Simulation summary

Crystal & Space group & Case & Theory & Remark & Result \\
\hline
intermetallic CaRhBi(1 1 0) & Pnma & 7.9 Å thick layer & HSE06 & - & work function φ 3.51 eV \\
TiSn3S4Te4 & Cm & Cl substituting for Te (site 1 of 3), 1 in 8 & vdW-DF3-opt1 & doubtful: it includes the strain energy of another functional's geometry & energy of substitution -1.63 eV \\
intermetallic BaCu$_{2}$Al(10$\bar{1}$0) & R$\bar{3}$m & 6.2 Å thick layer & r2SCAN & - & surface formation energy 1.08 J/m² \\
intermetallic Sc$_{6}$Ru$_{5}$Co(0 0 1) & Immm & 6.7 Å thick layer & r2SCAN & - & surface formation energy 2.15 J/m² \\
titanium zinc oxide (Ti$_{3}$Zn$_{2}$O) & P4$_{1}$32 & copper-for-zinc substitution, substitution level 1/8 & vdW-DF2 & doubtful: it includes the strain energy of another functional's geometry & energy of substitution 0.17 eV \\
CdZn$_{4}$Se$_{2}$Te$_{3}$(0 1 0) & Cm & 8.5 Å thick layer & vdW-DF2 & - & ionization potential 5.67 eV \\
strontium aluminum arsenide (Sr$_{3}$Al$_{2}$As$_{4}$) & C2/c & titanium-for-aluminum substitution, substitution level 1/8 & r2SCAN+rVV10 & - & total magnetic moment per cell 1 μB; largest atomic spin magnetic moment 0.754 μB \\
manganese tin fluoride (Mn$_{2}$SnF$_{6}$) & P$\bar{3}$1m & (11$\bar{2}$0) face, 11.1 Å thick layer & HSE06 & - & ionization potential 6.52 eV \\
titanium tin sulfide (TiSn$_{3}$S$_{8}$) & P3m1 & neutral sulfur monovacancy (site 1 of 8), 48-atom supercell & r2SCAN+D3(BJ) & - & total magnetic moment per cell 2 μB; largest atomic spin magnetic moment 0.542 μB \\
CaPt$_{7}$Sb$_{2}$P$_{2}$ & I4/mmm & lead-for-antimony substitution, substitution level 1/4 & PBEsol & - & DOS within ~0.4 eV of E$_{F}$ 0.357 states/eV per atom \\
Al$_{5}$GaSi$_{6}$P$_{6}$ & Cm & - & BEEF-vdW & - & atomic volume 20.8 Å³/atom \\
Ruddlesden–Popper NaPrTiO$_{4}$(1 0 0) & - & 3.7 Å thick layer & r2SCAN & - & calculated E$_{g}$ 1.00 eV \\
barium tin nitride (Ba$_{3}$SnN) & P6$_{3}$/mmc & (11$\bar{2}$0) face, 7.6 Å thick layer & PBEsol & - & work function φ 2.29 eV \\
TaNi2Al & Fm-3m & (110) surface, 12.6 Å film & SevenNet-l3i5 (machine-learned potential) & - & surface formation energy 1.70 J/m² \\
Ti$_{3}$Si$_{5}$C$_{8}$ & Pm & germanium-for-carbon substitution (site 3 of 8), substitution level 1/16 & PBEsol & - & energy of substitution 3.11 eV \\
intermetallic CaMg$_{3}$ & P6$_{3}$/mmc & hafnium-for-calcium substitution, substitution level 1/12 & HSE06 & - & DOS within ~0.4 eV of E$_{F}$ 0.503 states/eV per atom \\